ZrCo5 (space group P6/mmm) was studied in DFT-r2SCAN, where its largest atomic moment equals 1.84 μB, its magnetisation equals 1.12 T, its size of the spin polarisation at Fermi level equals 58 % and its lead of parallel spins over the best other order equals 119 meV per magnetic atom.

Within r²SCAN+U, Mn2Fe3Ti3O12 (space group P1) is found to have an energy above competing phases of 20 meV/atom.

U5C3S2 (space group R-3m) was studied in DFT-r2SCAN, where its volume equals 18.0 Å³ per atom.

Ba3MnO4 (space group P-1) was studied in r²SCAN+U, where its formation energy equals -2.61 eV per atom.

hexagonal barium chloride was studied in r²SCAN0, where its calculated least direct gap equals 6.89 eV, its density equals 3.94 g/cm³ and its energy above competing phases equals 10 meV/atom. In experiments on BaCl2 (α, monoclinic), the density is 3.856 g/cm³ (297 K).

Within DFT-PBE, LaNb6S8 (space group R-3) is found to have a density of 5.33 g/cm³, an energy above competing phases of 128 meV/atom, a cohesive energy of 5.84 eV/atom and a states at Fermi level of 0.72 per eV per atom.

Ga2SeS2 (space group Imm2) was studied in r²SCAN+D4, where its volume equals 22.5 Å³ per atom.

ZrPd3 (space group P63/mmc) was studied in DFT-r2SCAN, where its density equals 10.64 g/cm³, its energy above competing phases equals 19 meV/atom, its cohesive energy equals 5.32 eV/atom and its states at Fermi level equals 0.37 per eV per atom.